First-principles data

compound	symmetry	case	method	remark	result
orthorhombic Fe4Co3Pd	Cmmm	-	EAM (force field)	-	shear modulus (Hill average) 65.81 GPa; Young's modulus (Hill average) 176.6 GPa; Poisson's ratio (Hill average) 0.341; longitudinal speed of sound in a polycrystal 5.529 km/s; transverse speed of sound in a polycrystal 2.713 km/s; elastic Debye temperature 398.9 K
MoTe2	-	sheet, -3% biaxial strain in its plane	PBE	-	density of states within about 0.2 eV of the Fermi level 0.297 states/eV per atom; energy relative to the unstrained cell 24.47 meV/atom; mean in-plane stress, positive in tension -3.822 N/m
orthorhombic PbCdSeTe	Amm2	P = 8 GPa	PBEsol	-	longest distance from Pb to its first shell of neighbours 3.021 Å; change in volume -12.68 %
tetragonal BaFe2PAs	I4mm	-3% isotropic strain within the (110) plane	SCAN	-	calculated band gap 0.00 eV
tetragonal Zr5SiN8	I-4	-	PET-MAD-S 1.6 (machine-learned potential)	without LO-TO splitting	highest zone-center phonon frequency 792 cm-1
monoclinic LaYSc2O6	Pm	P = 1.5 GPa	SCAN	doubtful	hole mass (harmonic mean over directions) 2.325 m_e
orthorhombic W3Mo5	Cmm2	+3.6% uniaxial strain parallel to [100]	EAM (force field)	-	energy relative to the unstrained cell 22.35 meV/atom; uniaxial stress, positive in tension 12.12 GPa
AlGaN2	P4/mmm	-0.5% uniaxial strain along [110]	PBEsol	without LO-TO splitting	highest zone-center phonon frequency 640 cm-1